Task: estimate the rev-vdW-DF2 result for SnPt2O6 (space group C2/m) (+1.5% shear strain between [001] and [010]) (remark: doubtful).
Answer: mean electron mass 1.17 electron masses

Q: What does PBEsol give for Cd2ZnC10N4O8H14Cl4 (space group P-1) (remark: doubtful)?
A: The mean electron mass is 6.13 electron masses.

Q: What does r2SCAN give for tetragonal sodium niobium oxide Na3NbO8 (space group No. 121)?
A: The mean electron mass is 2.47 electron masses.

Q: What does HSE06 give for r-BN (space group No. 160)?
A: The mean electron mass is 0.48 electron masses.

Q: What does LDA give for monoclinic C6H8As2O4S (space group No. 11) (remark: doubtful)?
A: The mean electron mass is 4.15 electron masses.

Task: estimate the PBEsol result for orthorhombic CdMgSeTe (space group No. 31).
Answer: mean electron mass 0.12 electron masses

Q: What does LDA give for trigonal lead cadmium sulfide PbCdS2 (space group No. 156) (at the lattice parameters of PbCdSe2) (remark: doubtful: a control may not isolate what it is meant to, or may not be quite as described)?
A: The mean electron mass is 0.42 electron masses.

Task: estimate the r²SCAN+D4 result for monoclinic C18H10Cl2O2S2 (space group No. 14).
Answer: mean electron mass 1.65 electron masses

Q: What does WC give for La2YIn3S6 (space group C2/m) (+2.25% biaxial strain in the (010) plane, other dimensions held)?
A: The mean electron mass is 0.96 electron masses.

Task: estimate the rVV10 result for CTe2 (space group P42/mnm) (remark: doubtful).
Answer: mean electron mass 0.53 electron masses

Task: estimate the r²SCAN+rVV10 result for tetragonal Sr2Li2STeF2 (space group No. 99).
Answer: mean electron mass 0.46 electron masses

Q: What does HSE06 give for orthorhombic gold aluminum oxide AuAlO2 (space group No. 33)?
A: The mean electron mass is 0.93 electron masses.